- clean Si(001)-2×1, band of the bend of GeH bonded to three Si (2 modes per cell) at the reacting site after the step SiH3CH3(g) → SiH2CH3* + H* (at neighbouring atoms of two dimers in one row (bare Ge and bare Ge)), 2.4 nm² cell: r2SCAN+rVV10 (remark: the product may have lower forms) harmonic wave number of the lowest-energy mode in the band 567 1/cm, highest harmonic frequency in the band 575 1/cm
- the reaction Ti(NH2)Br3* → Ti(NH2)Br2* + Br* on N/Ti-terminated TiN(100): r2SCAN+rVV10//rev-vdW-DF2 (remark: the same calculation in rev-vdW-DF2 missed its lab check) activation barrier relative to the adsorbed reactant 0.98 eV
- a-SiO2 (4.1 OH/nm²), reaction MoF6 → MoF5* + F* at a full inhibitor layer of butylphosphonic acid (bound by BuPO3H2 + OH* → PC4H10O3* + H2O; 3.4 per nm²), less one molecule per cell,, in-plane cell area 1.45 nm², pressure of the gas 10 Pa: transition-state theory on r2SCAN+rVV10 (remark: not checked against measurements; an unconfirmed saddle; one patch of a glass that a learned potential made; the product can fall back, so it assumes a further step that takes 1 s; the slab has a lower form; with estimated vibrations) log10 of net reaction events per site per second at 250 °C, disregarding competing reactions -11.5, log10 of net reaction events per site per second at 400 °C, disregarding competing reactions -12.1, log10 of net reaction events per site per second at 550 °C, disregarding competing reactions -12.5
- the gas-phase reaction Cd(OtBu)2 → Cd(OH)(OtBu) + Me2C=CH2: transition-state theory on CCSD(T)//PBE0-D3(BJ) (remark: not checked against measurements) log10 of the HPL rate constant k∞ in s⁻¹ at 200 °C -13.7, log10 of the HPL rate constant k∞ in s⁻¹ at 300 °C -8.8, log10 of the HPL rate constant k∞ in s⁻¹ at 400 °C -5.3